Compound  Symmetry  Case  Functional  Result
orthorhombic NiPtCoCu  Pmmm, no. 47  biaxially strained by +1.5% in the (100) plane  EAM (force field)  energy relative to the unstrained structure 2.341 meV per atom; mean in-plane normal stress in the tension-positive convention 2.047 GPa
monoclinic Bi<sub>3</sub>AgNa<sub>2</sub>S<sub>6</sub>  C2/m, no. 12  biaxially strained by +0.5% in the (001) plane  LDA  direction-averaged hole mass m<sub>h</sub> (harmonic mean) 0.451 m0
orthorhombic CoSrOSe  Cmcm, no. 63  with the lattice vectors of BaCoOSe  GGA-PBEsol  N(E) within ~0.2 eV of E<sub>F</sub> 0.545 states/eV per atom; spin polarization near the Fermi level -72.18 %; largest local magnetic moment (spin contribution) 2.293 μB
BiIn2SbTe6  -  sheet, +2% uniaxial strain along a shortest lattice vector  SCAN  electron affinity (EA) 5.23 eV